DFT results

According to r2SCAN shifted to the HSE06 gap, La2NpN4 (lanthanum neptunium nitride) [No. 55] has a long-wavelength limit of the optical refractive index n_∞ of 2.80, an electronic contribution to the dielectric constant of 7.82, a n at 589 nm of 3.03, a zero-frequency electronic birefringence Δn(0) of 0.060, a double refraction for 589 nm light of 0.106 and a direct absorption edge (α = 1 μm⁻¹) of 2.73 eV.
According to r2SCAN+rVV10 shifted to the HSE06 gap, intermetallic Ba3Ga2Bi4 [No. 15] has a long-wavelength limit of the optical refractive index n_∞ of 3.89, an electronic contribution to the dielectric constant of 15.1, a n at 589 nm of 4.02, a zero-frequency electronic birefringence Δn(0) of 0.231, a double refraction for 589 nm light of 0.868 and a direct absorption edge (α = 1 μm⁻¹) of 0.68 eV.
According to r2SCAN shifted to the HSE06 gap, RbNp2F11 (rubidium neptunium fluoride) [No. 72] has a long-wavelength limit of the optical refractive index n_∞ of 1.47, an electronic contribution to the dielectric constant of 2.16, a n at 589 nm of 1.48, a zero-frequency electronic birefringence Δn(0) of 0.049, a double refraction for 589 nm light of 0.049 and a V_d of 44.
According to r2SCAN shifted to the HSE06 gap, BaCuP (barium copper phosphide) [No. 198] has a long-wavelength limit of the optical refractive index n_∞ of 3.43, an electronic contribution to the dielectric constant of 11.7, a n at 589 nm of 3.34, a direct absorption edge (α = 1 μm⁻¹) of 1.74 eV, a calculated optical absorption onset relative to E_g of 0.24 eV and a direct absorption edge (α = 10 μm⁻¹) of 1.77 eV.
According to r2SCAN+rVV10 shifted to the HSE06 gap, Tl3Tb2DySe6 [C2/m] has a long-wavelength limit of the optical refractive index n_∞ of 2.74, an electronic contribution to the dielectric constant of 7.50, a n at 589 nm of 3.00, a zero-frequency electronic birefringence Δn(0) of 0.089, a double refraction for 589 nm light of 0.115 and a direct absorption edge (α = 1 μm⁻¹) of 2.83 eV.
At the r2SCAN+rVV10 shifted to the HSE06 gap level, CsNaCeCl6 (cesium sodium cerium chloride) [No. 163] shows a long-wavelength limit of the optical refractive index n_∞ of 1.66, an electronic contribution to the dielectric constant of 2.77, a n at 589 nm of 1.72, a zero-frequency electronic birefringence Δn(0) of 0.003, a double refraction for 589 nm light of 0.005 and a V_d of 14.
According to r2SCAN shifted to the HSE06 gap, Ag3AmF7 [Cm] has a long-wavelength limit of the optical refractive index n_∞ of 1.89, an electronic contribution to the dielectric constant of 3.59, a n at 589 nm of 2.13, a zero-frequency electronic birefringence Δn(0) of 0.223, a double refraction for 589 nm light of 0.282 and a direct absorption edge (α = 1 μm⁻¹) of 1.66 eV.
At the r2SCAN+rVV10 shifted to the HSE06 gap level, CsRe3S4Br2 [No. 14] shows a long-wavelength limit of the optical refractive index n_∞ of 2.60, an electronic contribution to the dielectric constant of 6.75, a n at 589 nm of 2.83, a zero-frequency electronic birefringence Δn(0) of 0.117, a double refraction for 589 nm light of 0.197 and a V_d of 7.4.
According to r2SCAN+rVV10 shifted to the HSE06 gap, Tl2TeF [No. 12] has a long-wavelength limit of the optical refractive index n_∞ of 2.84, an electronic contribution to the dielectric constant of 8.04, a n at 589 nm of 3.43, a zero-frequency electronic birefringence Δn(0) of 0.193, a double refraction for 589 nm light of 0.609 and a direct absorption edge (α = 1 μm⁻¹) of 1.86 eV.
According to r2SCAN shifted to the HSE06 gap, BaPt2S3 (barium platinum sulfide) [No. 92] has a long-wavelength limit of the optical refractive index n_∞ of 2.85, an electronic contribution to the dielectric constant of 8.14, a n at 589 nm of 3.19, a zero-frequency electronic birefringence Δn(0) of 0.053, a double refraction for 589 nm light of 0.070 and a direct absorption edge (α = 1 μm⁻¹) of 2.49 eV.
At the r2SCAN shifted to the HSE06 gap level, Ra2SrIrO6 (radium strontium iridium oxide) [No. 225] shows a long-wavelength limit of the optical refractive index n_∞ of 2.31, an electronic contribution to the dielectric constant of 5.33, a n at 589 nm of 2.72, a direct absorption edge (α = 1 μm⁻¹) of 2.16 eV, a calculated optical absorption onset relative to E_g of 0.33 eV and a direct absorption edge (α = 10 μm⁻¹) of 2.35 eV.
According to r2SCAN+rVV10 shifted to the HSE06 gap, C8H24Cl2N2O [C2/c] has a long-wavelength limit of the optical refractive index n_∞ of 1.59, an electronic contribution to the dielectric constant of 2.53, a n at 589 nm of 1.60, a zero-frequency electronic birefringence Δn(0) of 0.027, a double refraction for 589 nm light of 0.028 and a V_d of 61.
According to r2SCAN+rVV10 shifted to the HSE06 gap, C26H34Cl4NOPPd [No. 1] has a long-wavelength limit of the optical refractive index n_∞ of 1.77, an electronic contribution to the dielectric constant of 3.14, a n at 589 nm of 1.82, a zero-frequency electronic birefringence Δn(0) of 0.140, a double refraction for 589 nm light of 0.171 and a V_d of 19.
According to r2SCAN+rVV10 shifted to the HSE06 gap, K3AcPu2S6 [C2/m] has a long-wavelength limit of the optical refractive index n_∞ of 2.10, an electronic contribution to the dielectric constant of 4.40, a n at 589 nm of 2.19, a zero-frequency electronic birefringence Δn(0) of 0.172, a double refraction for 589 nm light of 0.235 and a direct absorption edge (α = 1 μm⁻¹) of 2.72 eV.
According to r2SCAN+rVV10 shifted to the HSE06 gap, C10H12N2O4S [P-1] has a long-wavelength limit of the optical refractive index n_∞ of 1.80, an electronic contribution to the dielectric constant of 3.24, a n at 589 nm of 1.87, a zero-frequency electronic birefringence Δn(0) of 0.396, a double refraction for 589 nm light of 0.488 and a V_d of 14.
At the r2SCAN+U+rVV10 shifted to the HSE06 gap level, CsMoCl6 [R3m] shows a long-wavelength limit of the optical refractive index n_∞ of 2.05, an electronic contribution to the dielectric constant of 4.21, a n at 589 nm of 2.36, a direct absorption edge (α = 1 μm⁻¹) of 1.50 eV, a calculated optical absorption onset relative to E_g of 0.12 eV and a direct absorption edge (α = 10 μm⁻¹) of 1.52 eV.
According to r2SCAN shifted to the HSE06 gap, K3Ba2PuO6 [C2/m] has a long-wavelength limit of the optical refractive index n_∞ of 1.81, an electronic contribution to the dielectric constant of 3.29, a n at 589 nm of 1.85, a zero-frequency electronic birefringence Δn(0) of 0.057, a double refraction for 589 nm light of 0.062 and a V_d of 34.
According to r2SCAN+rVV10 shifted to the HSE06 gap, C28H22CuN8O6 [No. 2] has a long-wavelength limit of the optical refractive index n_∞ of 1.83, an electronic contribution to the dielectric constant of 3.35, a n at 589 nm of 1.89, a zero-frequency electronic birefringence Δn(0) of 0.517, a double refraction for 589 nm light of 0.589 and a V_d of 20.
According to r2SCAN+U+rVV10 shifted to the HSE06 gap, VBr2 (vanadium bromide) [No. 166] has a long-wavelength limit of the optical refractive index n_∞ of 1.96, an electronic contribution to the dielectric constant of 3.86, a n at 589 nm of 2.01, a zero-frequency electronic birefringence Δn(0) of 0.066, a double refraction for 589 nm light of 0.076 and a V_d of 31.
According to r2SCAN shifted to the HSE06 gap, MgGa2GeN4 [No. 121] has a long-wavelength limit of the optical refractive index n_∞ of 2.18, an electronic contribution to the dielectric constant of 4.75, a n at 589 nm of 2.24, a zero-frequency electronic birefringence Δn(0) of 0.016, a double refraction for 589 nm light of 0.020 and a V_d of 24.
According to r2SCAN+rVV10 shifted to the HSE06 gap, Ca3SbAs [No. 59] has a long-wavelength limit of the optical refractive index n_∞ of 2.92, an electronic contribution to the dielectric constant of 8.51, a n at 589 nm of 3.89, a zero-frequency electronic birefringence Δn(0) of 0.117, a double refraction for 589 nm light of 0.911 and a direct absorption edge (α = 1 μm⁻¹) of 1.73 eV.
At the r2SCAN+U+rVV10 shifted to the HSE06 gap level, Li3Tl3MnCl8 (lithium thallium manganese chloride) [No. 166] shows a long-wavelength limit of the optical refractive index n_∞ of 1.94, an electronic contribution to the dielectric constant of 3.75, a n at 589 nm of 1.99, a zero-frequency electronic birefringence Δn(0) of 0.083, a double refraction for 589 nm light of 0.091 and a V_d of 22.
According to r2SCAN shifted to the HSE06 gap, CaCoOS [No. 186] has a long-wavelength limit of the optical refractive index n_∞ of 2.16, an electronic contribution to the dielectric constant of 4.68, a n at 589 nm of 2.26, a zero-frequency electronic birefringence Δn(0) of 0.178, a double refraction for 589 nm light of 0.230 and a V_d of 15.
At the r2SCAN shifted to the HSE06 gap level, La2GeO2S3 [No. 62] shows a long-wavelength limit of the optical refractive index n_∞ of 2.32, an electronic contribution to the dielectric constant of 5.40, a n at 589 nm of 2.41, a zero-frequency electronic birefringence Δn(0) of 0.116, a double refraction for 589 nm light of 0.141 and a V_d of 20.
At the r2SCAN+U shifted to the HSE06 gap level, Bi2ZnVO6 [Cm] shows a long-wavelength limit of the optical refractive index n_∞ of 2.26, an electronic contribution to the dielectric constant of 5.12, a n at 589 nm of 2.34, a zero-frequency electronic birefringence Δn(0) of 0.078, a double refraction for 589 nm light of 0.097 and a direct absorption edge (α = 1 μm⁻¹) of 3.19 eV.
According to r2SCAN shifted to the HSE06 gap, NbO(AsO4) [No. 85] has a long-wavelength limit of the optical refractive index n_∞ of 1.98, an electronic contribution to the dielectric constant of 3.91, a n at 589 nm of 2.02, a zero-frequency electronic birefringence Δn(0) of 0.079, a double refraction for 589 nm light of 0.084 and a V_d of 33.
According to r2SCAN shifted to the HSE06 gap, LiZn(CO3)(OH) [Pmn21] has a long-wavelength limit of the optical refractive index n_∞ of 1.58, an electronic contribution to the dielectric constant of 2.49, a n at 589 nm of 1.59, a zero-frequency electronic birefringence Δn(0) of 0.136, a double refraction for 589 nm light of 0.142 and a V_d of 65.
At the r2SCAN+rVV10 shifted to the HSE06 gap level, Al2Te5 (aluminum telluride) [No. 12] shows a long-wavelength limit of the optical refractive index n_∞ of 3.31, an electronic contribution to the dielectric constant of 11.0, a n at 589 nm of 4.96, a zero-frequency electronic birefringence Δn(0) of 1.020, a double refraction for 589 nm light of 3.720 and a direct absorption edge (α = 1 μm⁻¹) of 1.88 eV.
At the r2SCAN+rVV10 shifted to the HSE06 gap level, LiPaBr5 (lithium protactinium bromide) [No. 15] shows a long-wavelength limit of the optical refractive index n_∞ of 1.76, an electronic contribution to the dielectric constant of 3.08, a n at 589 nm of 1.79, a zero-frequency electronic birefringence Δn(0) of 0.036, a double refraction for 589 nm light of 0.040 and a V_d of 35.
According to r2SCAN+rVV10 shifted to the HSE06 gap, Yb(H2PO2)3 [No. 12] has a long-wavelength limit of the optical refractive index n_∞ of 1.54, an electronic contribution to the dielectric constant of 2.38, a n at 589 nm of 1.55, a zero-frequency electronic birefringence Δn(0) of 0.030, a double refraction for 589 nm light of 0.031 and a V_d of 81.
At the r2SCAN+U shifted to the HSE06 gap level, FeMoO4F [No. 129] shows a long-wavelength limit of the optical refractive index n_∞ of 2.05, an electronic contribution to the dielectric constant of 4.19, a n at 589 nm of 2.13, a zero-frequency electronic birefringence Δn(0) of 0.172, a double refraction for 589 nm light of 0.209 and a V_d of 18.
According to r2SCAN shifted to the HSE06 gap, BaZnMo2O8 (barium zinc molybdenum oxide) [No. 164] has a long-wavelength limit of the optical refractive index n_∞ of 1.89, an electronic contribution to the dielectric constant of 3.56, a n at 589 nm of 1.92, a zero-frequency electronic birefringence Δn(0) of 0.014, a double refraction for 589 nm light of 0.017 and a V_d of 33.